| crystal | symmetry | theory | remark | result |
|---|---|---|---|---|
| tetragonal Hf3Ba4O10 | I4/mmm, tetragonal | OFR2 | doubtful | hole effective mass (harmonic mean over directions) 1.442 mₑ |
| monoclinic Mo2WSTe3Se2 | Cm, monoclinic | rVV10 | - | hole effective mass (harmonic mean over directions) 1.236 mₑ; Hill shear modulus 24.16 GPa; Hill Young's modulus EH 60.78 GPa; ω_max(Γ) of the simulation cell 351.4 cm^-1; energy of mixing ΔE_mix (reference states: WMo2SSe5 and WMo2STe5, both in space group Cm) 7.512 meV atom⁻¹; polycrystalline Poisson's ratio ν (Hill average) 0.258 |
| orthorhombic HgPb2S3 | Cmcm, orthorhombic | r²SCAN | doubtful: the gap is so narrow that the bands may be inverted | hole effective mass (harmonic mean over directions) 0.466 mₑ |
| rhombohedral Ba3GeS4O | R3m, rhombohedral | HSE | doubtful | hole effective mass (harmonic mean over directions) 1.678 mₑ |
| monoclinic TlK2RbI4 | P2/m, monoclinic | GGA-PBEsol | doubtful: two programs disagree under PBEsol | hole effective mass (harmonic mean over directions) 1.977 mₑ |
| orthorhombic GaHg2CsSe4 | I222, orthorhombic | SCAN+rVV10 | doubtful | hole effective mass (harmonic mean over directions) 1.353 mₑ |
| monoclinic Hg2CdMgS4 | Pm, monoclinic | r²SCAN+D3(BJ)-ATM | - | hole effective mass (harmonic mean over directions) 0.380 mₑ; ω_max(Γ) of the simulation cell 344.2 cm^-1; energy of mixing ΔE_mix (reference states: MgHgS2 and CdHgS2, both in space group Pmc21) 2.078 meV atom⁻¹ |
| orthorhombic AlIn2ScN4 | Cmmm, orthorhombic | TASK | doubtful | hole effective mass (harmonic mean over directions) 0.465 mₑ |